First-principles data

[MACE-MPA-0 (machine-learned potential)] Fe3AlN4 [R3m]: C44 = 35.62 GPa, ν_VRH = 0.320, polycrystalline longitudinal sound velocity = 5.910 km/s, v_t (polycrystal) = 3.043 km/s, θ_D from the mean sound velocity = 469.6 K
[PET-OMat-S (machine-learned potential)] tetragonal TiRh [P4/mmm]: C44 = 57.13 GPa, ν_VRH = 0.367, polycrystalline longitudinal sound velocity = 5.533 km/s, v_t (polycrystal) = 2.532 km/s, θ_D from the mean sound velocity = 344.7 K [experiment: TiRh (phase not stated): Debye temperature = 383 K (calorimetric)]
[PET-OMAD-S (machine-learned potential)] tetragonal Zr2Hf4TaMoGe4 [I4mm]: C44 = 11.78 GPa, ν_VRH = 0.410, polycrystalline longitudinal sound velocity = 3.863 km/s, v_t (polycrystal) = 1.507 km/s, θ_D from the mean sound velocity = 192.9 K
[EAM (force field)] tetragonal Ti5Pt3 [P-4m2]: C44 = 19.31 GPa, ν_VRH = 0.399, polycrystalline longitudinal sound velocity = 4.394 km/s, v_t (polycrystal) = 1.802 km/s, θ_D from the mean sound velocity = 237.3 K
[SevenNet-l3i5 (machine-learned potential)] rhombohedral TiRu4NiAl2 [R-3m]: C44 = 60.44 GPa, ν_VRH = 0.380, polycrystalline longitudinal sound velocity = 6.048 km/s, v_t (polycrystal) = 2.657 km/s, θ_D from the mean sound velocity = 373.7 K
[MACE-MPA-0 (machine-learned potential)] HfFe2In [P4/mmm]: C44 = 77.73 GPa, ν_VRH = 0.267, polycrystalline longitudinal sound velocity = 4.498 km/s, v_t (polycrystal) = 2.534 km/s, θ_D from the mean sound velocity = 336.3 K
[PET-OMat-S (machine-learned potential)] Hf2MnAu9 [P4/mmm]: C44 = 13.21 GPa, ν_VRH = 0.447, polycrystalline longitudinal sound velocity = 3.010 km/s, v_t (polycrystal) = 0.933 km/s, θ_D from the mean sound velocity = 120.0 K
[PET-OMat-S+D3(BJ) (machine-learned potential)] tetragonal Ag3CuTl4Te8 [P-4]: C44 = 16.40 GPa, ν_VRH = 0.371, polycrystalline longitudinal sound velocity = 2.807 km/s, v_t (polycrystal) = 1.269 km/s, θ_D from the mean sound velocity = 132.0 K
[PET-OMat-S (machine-learned potential)] ZnZrO3 [R3c]: C44 = 55.48 GPa, ν_VRH = 0.309, polycrystalline longitudinal sound velocity = 6.286 km/s, v_t (polycrystal) = 3.307 km/s, θ_D from the mean sound velocity = 479.8 K
[MACE-MPA-0 (machine-learned potential)] rhombohedral Cs2FeSe2O6 [R-3m]: C44 = 9.99 GPa, ν_VRH = 0.342, polycrystalline longitudinal sound velocity = 3.164 km/s, v_t (polycrystal) = 1.550 km/s, θ_D from the mean sound velocity = 194.4 K
[MACE-MPA-0 (machine-learned potential)] tetragonal CrPt9Ag2 [P4/mmm]: C44 = 85.65 GPa, ν_VRH = 0.350, polycrystalline longitudinal sound velocity = 4.042 km/s, v_t (polycrystal) = 1.940 km/s, θ_D from the mean sound velocity = 260.0 K
[PET-OMat-S (machine-learned potential)] tetragonal Mn3Co3Pt2Ni2 [P4mm]: C44 = 104.2 GPa, ν_VRH = 0.337, polycrystalline longitudinal sound velocity = 4.912 km/s, v_t (polycrystal) = 2.433 km/s, θ_D from the mean sound velocity = 348.1 K
[MACE-MPA-0 (machine-learned potential)] tetragonal Ti4MnAu3 [P4/mmm]: C44 = 47.25 GPa, ν_VRH = 0.386, polycrystalline longitudinal sound velocity = 3.958 km/s, v_t (polycrystal) = 1.703 km/s, θ_D from the mean sound velocity = 226.4 K
[PET-OMat-S (machine-learned potential)] rhombohedral Mn4Co8Pb3Si [R-3m]: C44 = 66.70 GPa, ν_VRH = 0.308, polycrystalline longitudinal sound velocity = 4.889 km/s, v_t (polycrystal) = 2.575 km/s, θ_D from the mean sound velocity = 361.0 K
[SevenNet-l3i5 (machine-learned potential)] rhombohedral Zr2GaB [R-3m]: C44 = 67.12 GPa, ν_VRH = 0.338, polycrystalline longitudinal sound velocity = 5.079 km/s, v_t (polycrystal) = 2.512 km/s, θ_D from the mean sound velocity = 320.8 K
[EAM (force field)] hexagonal Pt5Cu [P-62m]: C44 = 46.29 GPa, ν_VRH = 0.384, polycrystalline longitudinal sound velocity = 4.083 km/s, v_t (polycrystal) = 1.771 km/s, θ_D from the mean sound velocity = 244.6 K
[PET-OMAD-S (machine-learned potential)] tetragonal Sc2TeS [P4/mmm]: C44 = 20.34 GPa, ν_VRH = 0.297, polycrystalline longitudinal sound velocity = 5.340 km/s, v_t (polycrystal) = 2.868 km/s, θ_D from the mean sound velocity = 345.4 K
[PET-OMat-S (machine-learned potential)] rhombohedral Zr2IrNi3 [R-3m]: C44 = 79.76 GPa, ν_VRH = 0.322, polycrystalline longitudinal sound velocity = 5.264 km/s, v_t (polycrystal) = 2.699 km/s, θ_D from the mean sound velocity = 367.2 K
[MACE-MPA-0 (machine-learned potential)] tetragonal Ag2CuIn [P4/mmm]: C44 = 27.43 GPa, ν_VRH = 0.375, polycrystalline longitudinal sound velocity = 3.418 km/s, v_t (polycrystal) = 1.527 km/s, θ_D from the mean sound velocity = 197.6 K
[DFT (LDA)] PuPt2 [Fd-3m]: C44 = 103.8 GPa, maximum local spin moment = 4.885 μ_B, ν_VRH = 0.304, polycrystalline longitudinal sound velocity = 4.069 km/s, v_t (polycrystal) = 2.160 km/s, θ_D from the mean sound velocity = 274.9 K
[rev-vdW-DF2] LaH2Br [R-3m], on the lattice of LaH2I: C44 = 2.20 GPa
[PET-OMat-S (machine-learned potential)] Ti2ZnN MAX phase: C44 = 69.33 GPa, ν_VRH = 0.239, polycrystalline longitudinal sound velocity = 6.460 km/s, v_t (polycrystal) = 3.785 km/s, θ_D from the mean sound velocity = 527.9 K
[PET-MAD-S 1.6 (machine-learned potential)] tetragonal ScPt5Sb [P4/mmm]: C44 = 51.43 GPa, ν_VRH = 0.327, polycrystalline longitudinal sound velocity = 3.858 km/s, v_t (polycrystal) = 1.955 km/s, θ_D from the mean sound velocity = 251.7 K
[MACE-MPA-0 (machine-learned potential)] MgCd4Se2Te3 [R3m]: C44 = 10.43 GPa, ν_VRH = 0.344, polycrystalline longitudinal sound velocity = 3.254 km/s, v_t (polycrystal) = 1.588 km/s, θ_D from the mean sound velocity = 164.4 K
[MACE-MPA-0 (machine-learned potential)] BaZnS2O8 [P-3]: C44 = 21.42 GPa, ν_VRH = 0.227, polycrystalline longitudinal sound velocity = 4.344 km/s, v_t (polycrystal) = 2.581 km/s, θ_D from the mean sound velocity = 351.6 K
[DFT-PBEsol] tetragonal In2Ga2PSb3 [P-4m2]: C44 = 34.93 GPa, ν_VRH = 0.276, hardness (Vickers, empirical estimate) = 4.143 GPa, polycrystalline longitudinal sound velocity = 4.034 km/s, v_t (polycrystal) = 2.245 km/s, θ_D from the mean sound velocity = 241.8 K
[MACE-MPA-0 (machine-learned potential)] MnFe3Si4 [R3]: C44 = 119.8 GPa, ν_VRH = 0.202, polycrystalline longitudinal sound velocity = 7.203 km/s, v_t (polycrystal) = 4.400 km/s, θ_D from the mean sound velocity = 650.0 K
[SevenNet-0 (machine-learned potential)] Ga5Al3N4P4 [R3m]: C44 = 40.60 GPa, ν_VRH = 0.323, hardness (Vickers, empirical estimate) = 6.095 GPa, polycrystalline longitudinal sound velocity = 6.177 km/s, v_t (polycrystal) = 3.159 km/s, θ_D from the mean sound velocity = 421.3 K
[PET-OMAD-S (machine-learned potential)] tetragonal MgPd6Ga [P4/mmm]: C44 = 77.38 GPa, ν_VRH = 0.389
[PET-OMAD-S (machine-learned potential)] hexagonal RbSc2TlSe4 [P-6m2]: C44 = 25.97 GPa, ν_VRH = 0.265, polycrystalline longitudinal sound velocity = 3.709 km/s, v_t (polycrystal) = 2.097 km/s, θ_D from the mean sound velocity = 235.2 K
[DFT (r2SCAN)] tetragonal In8As7Sb [P-4m2]: C44 = 35.80 GPa, ν_VRH = 0.288, hardness (Vickers, empirical estimate) = 4.068 GPa, polycrystalline longitudinal sound velocity = 4.043 km/s, v_t (polycrystal) = 2.206 km/s, θ_D from the mean sound velocity = 237.5 K
[MACE-MPA-0 (machine-learned potential)] trigonal Ga5AlSb3As3 [P3m1]: C44 = 23.31 GPa, ν_VRH = 0.287, hardness (Vickers, empirical estimate) = 3.890 GPa, polycrystalline longitudinal sound velocity = 4.162 km/s, v_t (polycrystal) = 2.273 km/s, θ_D from the mean sound velocity = 252.2 K